With r2SCAN + Landauer transport, we obtain for the Σ57 (227)[1-10] symmetric tilt grain boundary in bcc Mo (remark: this method missed its lab check; may not be converged) a resistance-area product of 0.905 fΩ m², a mean electron reflection probability of 52.6 % and a Landauer conductance per unit area of 0.5813 ×10¹⁵ S/m². With PBEsol + Landauer transport, we obtain for the fcc Ir(111) / 6.9 H atoms per nm² / fcc Ir(111) junction (listed from the bottom up, close-packed rows parallel, the two leads aligned) (remark: the same calculation in r2SCAN missed its lab check on sharp joins of pure metals; an idealized interface) a resistance-area product of 0.134 fΩ m², a mean electron reflection probability of 20.4 % and a Landauer conductance per unit area of 1.523 ×10¹⁵ S/m². Calculations on the asymmetric 43.1° grain boundary (3 -15 5)/(13 -9 3) (Σ37) in fcc Cu with LAK + Landauer transport (remark: the same calculation in r2SCAN missed its lab check) yield a resistance-area product of 0.211 fΩ m², an average probability that an electron coming from the (3 -15 5) grain is reflected of 18.8 %, an average probability that an electron coming from the (13 -9 3) grain is reflected of 20.0 % and a Landauer conductance per unit area of 0.9195 ×10¹⁵ S/m².